{"formula": "H-terminated Si(111) (one H per surface Si atom)", "case": "band of the Si-H stretch of SiH bonded to three Si (one mode per cell) at the reacting site before the step Si-H* + HfCl4 → Si-HfCl3* + HCl, 1.2 nm² surface cell", "xc": "rev-vdW-DF2", "remark": "not checked against measurements", "IR intensity per cell from the dynamic dipole normal to the surface [km/mol]": 15}
{"formula": "amorphous SiO2 with 4.1 OH/nm²", "case": "band of the scissor of CH2 bonded to C and N (mixed with the antisymmetric deformation of CH3 bonded to N; the higher in wavenumber of 2 such; 2 modes per cell) at the reacting site after the step O-H* + Hf(NEtMe)4 → O-Hf(NEtMe)3* + HNEtMe, 1.5 nm² surface cell", "xc": "rev-vdW-DF2", "remark": "not checked against measurements; one small patch, and a learned potential made the glass; the product may have lower forms", "IR intensity per cell from the dynamic dipole normal to the surface [km/mol]": 0.3}